a free-standing α-Al2O3(01-12) slab (corundum, R-3c) with 8 cation layers (indexed on a 4.8 × 4.8 × 13.0 Å cell, with 1 × (O replaced by 2 Cl) on each face per 24 Å² cell) was studied in r2SCAN+rVV10 (remark: not checked against measurements), where its surface energy γ (mean of both faces, relative to the crystal and free HCl and H2O at 0 K) equals 1.5 J m-2, its ΔE vs. bulk α (corundum, R-3c) and free HCl, H2O, 0 K equals 290.7 meV per cation, its oxygen-to-chlorine substitution energy of the bare film per O replaced by 2 Cl (reactant HCl, byproduct H2O, negative if favorable) equals -0.993 eV, its magnitude of the vacuum potential step across the slab equals 0.01 eV and its ionisation potential shift relative to the clean slab (measured from the bulk valence band maximum, averaged over the two faces) equals 1.82 eV.
Si on Hf's site next to Si on Hf's site in monoclinic HfO2 (P21/c) (net spin 1 μB at charge -1 and 0 μB at charge -2) was studied in HSE06 (remark: one charge is never the lowest (negative U)), where its mass-weighted lattice relaxation ΔQ between the -1 and -2 charge states equals 2.23 amu^½ Å and its peak atomic displacement for the -1/-2 charge-state pair equals 0.20 Å.
the reaction RhCp(CO)2* → Rh(CO)2* + (Cp)* on Rh(211) precovered with 7.3 CO per nm² (1.78 nm² cell) was studied in r2SCAN+rVV10//rev-vdW-DF2 (remark: the same calculation in rev-vdW-DF2 missed its lab check on clean surfaces' barriers; the barrier may be too high, as the path starts above the reactants' lowest state; the slab's lower magnetic state isn't used; the clean surface's value is doubtful), where its coverage-induced shift of the transition-state energy from its clean-surface value, both relative to the gas phase equals 1.66 eV.
Co interstitial in a-MgSiO3 (charge -1, Fermi level at mid-gap, mean over cells' lowest sites) was studied in r2SCAN+rVV10 on r2SCAN geometries (remark: not checked against measurements; a learned potential made the glass; the glass settled further in some cells), where its solution energy referenced to bulk Co equals 3.83 eV and its solution energy with a gas-phase Co atom as reference equals -1.06 eV.